Compound, Case, Method, Remark, Segregation energy from the film's middle (negative if favorable) [eV per Ta]
"m-HfO₂ (-111) slab in vacuum (P21/c, 6 cation layers)", "bare, doped with 1 Ta for Hf and 1 N for O per 44 Å² cell, dopants in the second cation layer", PBEsol on r2SCAN+rVV10 geometries, the same calculation in r2SCAN+rVV10 missed its lab check, -0.214